## NbMo3S4Se4 in P-6m2, no. 187, I dopant on a Se site (next to 3 Nb), 1 of 16 replaced
optB88-vdW results
density of states within about 0.4 eV of the Fermi level: 0.192 states/eV per atom

## Pt5B2 in P-1, neutral B interstitial, 28-atom cell
HISS results
density of states within about 0.4 eV of the Fermi level: 0.246 states/eV per atom

## NbWMo2Se8 in Cm, no. 8, neutral H at an interstitial site, supercell size: 24 atoms
LDA results
density of states within about 0.4 eV of the Fermi level: 0.358 states/eV per atom

## ZrTiTe4 in P2/m, neutral N interstitial, 48-atom cell
r2SCAN results
density of states within about 0.4 eV of the Fermi level: 0.311 states/eV per atom

## NbMoSi in Pnma, no. 62, neutral Mo vacancy, supercell size: 24 atoms
r²SCAN+SOC results
density of states within about 0.4 eV of the Fermi level: 0.539 states/eV per atom

## TiWRu3Co3 in P-4m2, no. 115, neutral Co vacancy (next to 2 Co, 6 Ru, 2 Ti and 2 W), supercell size: 32 atoms
HSE06 results
density of states within about 0.4 eV of the Fermi level: 0.662 states/eV per atom

## L12 triiron aluminide in Pm-3m, no. 221, Pd dopant on a Fe site, x_Pd = 4.17%
PBEsol results
density of states within about 0.4 eV of the Fermi level: 0.754 states/eV per atom
spin polarisation near the Fermi level: -27.23 %
net spin moment of the cell: 52.16 μB
largest spin moment on one atom: 2.327 μB

## YSi3 in I4/mmm, no. 139, Sc dopant on an Y site (17-fold site), 1 of 8 replaced
HSEsol results
density of states within about 0.4 eV of the Fermi level: 0.306 states/eV per atom

## Ti6InBi in Amm2, no. 38, neutral In antisite on the Ti site (site 4 of 4), supercell size: 32 atoms
r2SCAN results
density of states within about 0.4 eV of the Fermi level: 1.093 states/eV per atom

## Hf2Nb2S5Te3 in Pm, As substituting for Te (site 3 of 3), 1 in 6
r²SCAN+rVV10 results
density of states within about 0.4 eV of the Fermi level: 0.421 states/eV per atom

## Fe2Mo in P6_3/mmc, no. 194
PBEsol results
remark: doubtful
density of states within about 0.4 eV of the Fermi level: 1.215 states/eV per atom
spin polarisation near the Fermi level: 9.58 %
largest spin moment on one atom: 1.006 μB

## Ni2InBi in P-6m2, no. 187
optB86b-vdW results
density of states within about 0.4 eV of the Fermi level: 0.643 states/eV per atom

## LaYIn6 in P-6m2, no. 187, neutral In vacancy (site 1 of 2), supercell size: 24 atoms
PBEsol results
density of states within about 0.4 eV of the Fermi level: 0.473 states/eV per atom

## layered perovskite Sr2RuO4 in I4/mmm, Ca substituting for Ru, 1 in 5
HSE06 results
remark: doubtful: the average over energy may be far from the value at the Fermi level itself, and can even change the other way
density of states within about 0.4 eV of the Fermi level: 0.259 states/eV per atom

## ordered PtCoSi0.5Ge0.5 in P4mm, no. 99, Ni dopant on a Co site, x_Ni = 25%
LDA results
density of states within about 0.4 eV of the Fermi level: 0.709 states/eV per atom

## Pt3Ni3Ge4 in Amm2, no. 38, neutral Ge vacancy (next to 4 Ni and 4 Pt), supercell size: 30 atoms
r2SCAN results
density of states within about 0.4 eV of the Fermi level: 0.427 states/eV per atom